orthorhombic PdK2S2 [Immm]; Boltzmann equation in r²SCAN; proportion of κL due to wave-like phonon tunnelling at 300 K (Boltzmann equation, r2SCAN): 3.07 %; lattice thermal conductivity anisotropy κ_max/κ_min at 300 K (r2SCAN): 3.71; smallest principal value of the lattice thermal conductivity tensor at 300 K calculated with the r²SCAN functional: 1.90 W/(m·K); mean relative phonon linewidth at 300 K (r2SCAN): 2.1 %; κl,avg (300 K, phonon BTE, r2SCAN): 3.63 W/(m·K)
rhombohedral GaInZnO4 [R3m]; Boltzmann equation in r²SCAN; proportion of κL due to wave-like phonon tunnelling at 300 K (Boltzmann equation, r2SCAN): 1.00 %; anisotropy factor κ_lat(max)/κ_lat(min) at T = 300 K from the BTE with the r2SCAN meta-GGA: 1.51; lowest principal lattice thermal conductivity at 300 K from the phonon Boltzmann equation with r2SCAN force constants: 16.75 W/(m·K); mean phonon Γ/ω at 300 K (r2SCAN BTE): 1.40 %; lattice thermal conductivity (κxx + κyy + κzz)/3 at 300 K in r2SCAN: 22.4 W/(m·K)